Computed values

We ran r²SCAN on K₂HfSi₃O₉ (P6₃/m) and found that its magnetic moment is 0.0 μB per atom.
When LaRu₂Si (Cmcm) is calculated with r²SCAN, the cell volume per atom is 19 Å^3/atom.
When ZrV₃O₉ (Cc) is calculated with HSE, the formation energy per atom is -2.7 eV/atom.
We ran r²SCAN on CaLaCoNbO6 (Pc) and found that its site magnetic moment (max.) is 2.56 Bohr magnetons, its magnetization is 0.00 T and its magnetic energy difference ΔE = E_other − E_FM (lowest-energy other order) is -10 meV per magnetic atom.
When an Ag₃Sb(001) slab (Pmmn) is calculated with r²SCAN, the specific surface energy is 0.5 J/m2.
We ran r²SCAN on Ag2HgSiTe4 (I-42m) and found that its formation energy per atom is -0.1 eV/atom.
When spinel ZnIn₂O₄ (Fd-3m) is calculated with HSE, the formation energy per atom is -1.6 eV/atom.
We ran GGA-PBEsol on Li₃V₂Sb₄ (P6₃/mmc) and found that its bulk modulus K is 75 GPa.
We ran AFQMC on cohesion (with the RPA's size correction) on alpha-LiSiON and found that its cohesive energy from auxiliary-field quantum Monte Carlo is 5.57 eV/atom and its correlation fraction of the cohesive energy (E_coh^corr/E_coh) is 33 %.
When Ti₃SbN (Imma) is calculated with r²SCAN, the bulk modulus K is 169 GPa.
We ran TASK on Sr2(O2)F2 (C2/m) and found that its theoretical E_g^dir − E_g (TASK) is 0.11 eV.
We ran r2SCAN+rVV10 on barite-type BaBeF₄ and found that its mass density is 4.58 g/cm^3, its E_compound − E_competing phases is -109 meV per atom and its cohesive energy of the solid is 5.59 eV/atom.
When CuGePSe (R3m) is calculated with r²SCAN, the shear modulus G is 35 GPa and the modulus of elasticity in tension is 91 GPa.
We ran r²SCAN on Ba₂HgTeO₆ (R-3) and found that its formation energy per atom is -1.9 eV/atom.
We ran HSE on CuIn₃P₂S₂ (P-4m2) and found that its HSE06 bulk modulus is 68 GPa, its shear modulus calculated with the HSE06 hybrid functional is 31 GPa and its Young's modulus E from the HSE06 hybrid functional is 80 GPa.
We ran r2SCAN+U, with Gd³⁺ and U = 5 eV on Gd₃RuO₇ (Cmcm) (U: 5, valence: 3) and found that its highest filled 4f level in r2SCAN+U is -5.1 eV and its lowest empty 4f level in r2SCAN+U is 6.4 eV.